First-principles data

r²SCAN+rVV10 run on Cs3Li2I5 (Imm2) finished: effective mass of electrons = 0.46 m_0
DFT-HSE06 run on CaGeSi (R-3m, No. 166) finished: calculated bandgap = 0.00 eV
r²SCAN+U shifted to the HSE06 gap run on V2OF5 (P1) finished: energy at which direct absorption first reaches 1 per micrometre = 2.96 eV, calculated optical absorption onset relative to E_g = 0.06 eV, energy at which direct absorption first reaches 10 per micrometre = 3.39 eV, α_direct at λ = 589 nm = 0.00 per μm, η_max of an ideal 0.5 μm thick solar cell (direct transitions only) = 4.4 %
DFT-r2SCAN run on Au2PdZn8 (Imm2, No. 44) finished: real part of the relative permittivity at 633 nm = -15, imaginary dielectric function ε_2(633 nm) = 23
DFT-r2SCAN run on B4CuLi2O10Pb2 (C2/c, No. 15) finished: closest B–O contact distance = 1.34 Å, closest Li–O contact distance = 1.87 Å, closest Cu–O contact distance = 1.93 Å, closest Pb–O contact distance = 2.23 Å
r²SCAN with spin–orbit coupling run on ordered Mg0.5Cd0.5Se (Pc, No. 7) finished: r2SCAN band gap with spin-orbit coupling = 1.77 eV
DFT-r2SCAN run on AlMn4Zr5 (Pmmm, No. 47) finished: elastic modulus c44 = 73.1 GPa, elastic modulus c55 = 41.3 GPa, elastic modulus c66 = 80.4 GPa
DFT-r2SCAN run on LiO4Ru2 (Pnma, No. 62) finished: heat of formation = -1.30 eV per atom